First-principles data

PBEsol run on trigonal GePbSi4 in P3m1, #156 finished: density of electronic states g(E) within roughly 0.2 eV on either side of the Fermi level = 0.142 states/eV per atom, VRH shear modulus G = 37.13 GPa, VRH-averaged elastic modulus E = 94.21 GPa, elastic constant C11 = 117.5 GPa, elastic constant C12 = 46.81 GPa, elastic constant C13 = 35.56 GPa
LDA run on tetragonal AuPt5 in P4/mmm, #123, P = 15 GPa finished: density of electronic states g(E) within roughly 0.2 eV on either side of the Fermi level = 1.378 states/eV per atom
MS-B86bl run on tetragonal MgPd5Se in P4/mmm, #123, lattice parameters set to MgPd5Te values finished: density of electronic states g(E) within roughly 0.2 eV on either side of the Fermi level = 0.299 states/eV per atom
PBEsol run on orthorhombic Rh5Ta3 in Cmmm, #65, ε_biax = +1.6% in the (001) plane, all other strains zero finished: density of electronic states g(E) within roughly 0.2 eV on either side of the Fermi level = 0.823 states/eV per atom, strain energy per atom = 13.20 meV atom⁻¹, mean in-plane stress σ∥ (positive = tensile) = 8.522 GPa